Q: What does optB88-vdW give for a (100)-oriented film of Sr<sub>2</sub>IrO<sub>3</sub> (~7 Å thick, indexed on the ordered crystal's axes, outermost Ir replaced by Cu) (remark: doubtful)?
A: The net magnetic moment is 0.03 μB/atom.

Task: estimate the r2SCAN result for the Ga<sub>Zr</sub> defect in Ruddlesden-Popper Ba<sub>2</sub>ZrO<sub>4</sub> (on 1 of 5 sublattice sites).
Answer: lattice constant a 4.163 Å, lattice constant c 13.42 Å, mean distance from the doped site to its 6 nearest neighbours 2.036 Å and change in volume per atom -1.955 %

Task: estimate the r2SCAN result for a (110)-oriented tetragonal TaWSi<sub>4</sub> surface (P4/mmm, tetragonal) (film thickness 11.4 Å).
Answer: mean distance to the nearest neighbour 2.577 Å, distance between the film's outermost nuclei 9.255 Å and shortest distance between two atoms 2.486 Å

Task: estimate the r2SCAN result for the Ti<sub>V</sub> defect in orthorhombic Rb<sub>2</sub>CuVS<sub>4</sub> (Fddd, orthorhombic) (on 1 of 4 sublattice sites).
Answer: net spin moment of the cell 0.985 μB and largest spin moment on one atom 0.152 μB